Within a mean-field microkinetic model on rev-vdW-DF2 (worse than guessing on published processes), thermal ALD, film: NiAl, starting surface: NiAl(100), Al-terminated, pulse sequence: Ni(CH₂CHCH₂)₂, Al(C₂H₅)₃ (doses: 10 Pa for 2 s then 100 Pa for 10 s, with 5 s purges) (remark: this model missed its lab check; growth from the precursor alone may be false; the model has no sink for the precursor's carbon, so any that stays limits growth; no growth of NiAl, with solid C favoured; that may be false, as this functional puts deposition too far uphill; the co-reactant alone keeps depositing its own metal) is found to have a net growth per cycle (GPC) of Al at 100 °C of 0.00 atoms/nm², a net growth per cycle (GPC) of Ni at 100 °C of 0.00 atoms/nm², a net growth per cycle (GPC) of Al at 200 °C of 0.0081 atoms/nm², a net growth per cycle (GPC) of Ni at 200 °C of 0.0072 atoms/nm², a net growth per cycle (GPC) of Al at 300 °C of 0.0067 atoms/nm² and a net growth per cycle (GPC) of Ni at 300 °C of 0.00 atoms/nm².
The reaction HF(g) → HF(surface, split or whole) on hydroxylated α-Al2O3(1-102), with 4.1 terminal OH and 4.1 bridging OH per nm², after adsorbing 3.3 HF per nm² (in-plane supercell area: 1.22 nm2) was studied in RPBE//r2SCAN+rVV10 (remark: not checked against measurements; the starting surface has a lower form), where its mean ΔE_rxn from zero up to this coverage equals -1.70 eV and its mean ΔE_rxn from 1.6 nm⁻² up to this coverage equals -1.59 eV.
Within rev-vdW-DF2, the reaction CH3CH2OH* → CH3CH2O* + H* on Ru(0001) precovered with 9.8 CO per nm² (1.02 nm² cell) (remark: this method missed its lab check on clean surfaces' barriers; the barrier may be too high, as the path starts above the reactants' lowest state) is found to have an E_TS − E_IS, with the adsorbed reactant as initial state of 1.08 eV, a reverse activation barrier from the separately adsorbed products of 1.40 eV and a change in transition-state energy from the clean surface, with both energies relative to the gas of 0.10 eV.
The reaction O-ZrCl(OH)2* + H2O → O-Zr(OH)3* + HCl (co-reactant's ligand exchange; following O-H* + ZrCl4 → O-ZrCl3* + HCl and then O-ZrCl3* + H2O → O-ZrCl2(OH)* + HCl and then O-ZrCl2(OH)* + H2O → O-ZrCl(OH)2* + HCl; the grafted Zr is bonded to one O and one OH of the surface) on (101)-oriented alpha-cristobalite SiO₂ with a silanol number of 4.9 OH/nm2 (all single silanols) (computational cell spanning 1.63 nm^2) was studied in r2SCAN+rVV10 (remark: the saddle may be that of another motion), where its change in the supercell dipole moment along the outward surface normal from the pre-reaction surface to the TS equals -0.04 e Å.
Within LAK on r2SCAN geometries, a Ga atom (bonded to 3 O; to 4 O without the defect; 2.06 Å from the defect) at an O vacancy (charge 0; the missing O was bonded to 3 Ga and 1 Zn; nearest metals Ga at 1.6 Å, Ga at 1.7 Å, Ga at 2.1 Å, Zn at 2.4 Å and Ga at 3.1 Å) in amorphous GaZnO_x (Ga/Zn = 1/2) (remark: such values missed their lab check; a learned potential made the glass) is found to have a ⁷¹Ga quadrupole coupling constant (C_Q) of 43.2 MHz.
Ca on Be's site in wurtzite BeO (space group P63mc) was studied in HSE06 hybrid DFT, where its maximum stable charge state equals 1 e and its minimum stable charge state equals -2 e.
gaseous CoCp(CO)(NMe3)⁺ (doublet, cation of: carbonyl(cyclopentadienyl)(trimethylamine)cobalt) was studied in ωB97X-D3(BJ), where its ZPE equals 5.965 eV.
Within DD-RSH-CAM, interstitial potassium in cubic gallium monophosphide (remark: the carriers may be the host's own; a lower state may be missing; a further charge may be stable; this method missed its lab check) is found to have an only stable charge state q of 1 e.